{"compound": "CeAmPo6", "space_group": "Amm2", "method": "HSE06", "theoretical band-gap energy [eV]": 0.00}
{"compound": "RbH2I", "space_group": "Pmmn", "method": "HSE06", "theoretical band-gap energy [eV]": 5.59}
{"compound": "BaBiBr", "space_group": "P21/m", "method": "r²SCAN+rVV10", "theoretical band-gap energy [eV]": 0.00}
{"compound": "AcUZrO6", "space_group": "P-31c", "method": "HSE06", "theoretical band-gap energy [eV]": 3.81}
{"compound": "NH4Y(SO4)2·H2O", "space_group": "P21/c", "method": "HSE06", "theoretical band-gap energy [eV]": 7.60}
{"compound": "Yb2W2C3", "space_group": "C2/m", "method": "r2SCAN", "theoretical band-gap energy [eV]": 0.00}
{"compound": "C7H13NO2", "space_group": "P-1", "method": "r²SCAN+rVV10", "theoretical band-gap energy [eV]": 5.38}
{"compound": "Pt2O3", "space_group": "Cmmm", "method": "HSE06", "theoretical band-gap energy [eV]": 0.00}
{"compound": "CaAgAuAl2", "space_group": "Imm2", "method": "r2SCAN", "theoretical band-gap energy [eV]": 0.00}
{"compound": "C6H9N3O2", "space_group": "P212121", "method": "r²SCAN+rVV10", "theoretical band-gap energy [eV]": 4.74}
{"compound": "Mn2Ge2O7", "space_group": "C2/m", "method": "HSE06", "theoretical band-gap energy [eV]": 1.86}
{"compound": "HfPt6In", "space_group": "P4/mmm", "method": "r2SCAN", "theoretical band-gap energy [eV]": 0.00}
{"compound": "LaYBi2", "space_group": "R-3m", "method": "HSE06", "theoretical band-gap energy [eV]": 0.00}
{"compound": "Li5AlSi2O8", "space_group": "C2", "method": "HSE06", "theoretical band-gap energy [eV]": 6.59}
{"compound": "ZrPdAs2", "space_group": "P4/nmm", "method": "r2SCAN", "theoretical band-gap energy [eV]": 0.00}
{"compound": "C3H5F6FeN4O3P", "space_group": "P-1", "method": "HSE06", "theoretical band-gap energy [eV]": 3.25}
{"compound": "BaCaWF7", "space_group": "P21/c", "method": "HSE06", "theoretical band-gap energy [eV]": 3.80}
{"compound": "Nb2PdSe4S2", "space_group": "C2/m", "method": "HSE06", "theoretical band-gap energy [eV]": 0.00}
{"compound": "Rb2TiP2", "space_group": "Ibam", "method": "HSE06", "theoretical band-gap energy [eV]": 1.06}
{"compound": "FrCrF6", "space_group": "C2/m", "method": "HSE06", "theoretical band-gap energy [eV]": 2.91}
{"compound": "PbPu(AsO4)2", "space_group": "C2/m", "method": "r2SCAN", "theoretical band-gap energy [eV]": 1.30}
{"compound": "La4Bi2O9", "space_group": "P1", "method": "GW (G0W0@r²SCAN)", "theoretical band-gap energy [eV]": 4.15}
{"compound": "Ga3Sn", "space_group": "Cmcm", "method": "r2SCAN", "theoretical band-gap energy [eV]": 0.00}
{"compound": "Cu2RuO5", "space_group": "P4mm", "method": "HSE06", "theoretical band-gap energy [eV]": 3.17}
{"compound": "Y2PdPt3In2", "space_group": "P3m1", "method": "r2SCAN", "theoretical band-gap energy [eV]": 0.00}
{"compound": "Ba2CrSnO6", "space_group": "I4/mmm", "method": "HSE06", "theoretical band-gap energy [eV]": 2.15}
{"compound": "C8H7N3O3S", "space_group": "P-1", "method": "HSE06", "theoretical band-gap energy [eV]": 4.07}
{"compound": "Cs2NbSeBr5", "space_group": "I4mm", "method": "r²SCAN+rVV10", "theoretical band-gap energy [eV]": 1.45}
{"compound": "C20H22MnN12O4", "space_group": "P-1", "method": "HSE06", "theoretical band-gap energy [eV]": 3.70}
{"compound": "B1 RbCl", "method": "HSE06", "theoretical band-gap energy [eV]": 6.35, "observed": "band gap 8.5 eV (rock salt, mostly low-temperature values)"}
{"compound": "KCuScCl6", "space_group": "C2", "method": "HSE06", "theoretical band-gap energy [eV]": 2.88}
{"compound": "C2H10Ce2F10N2", "space_group": "C2/c", "method": "HSE06", "theoretical band-gap energy [eV]": 4.24}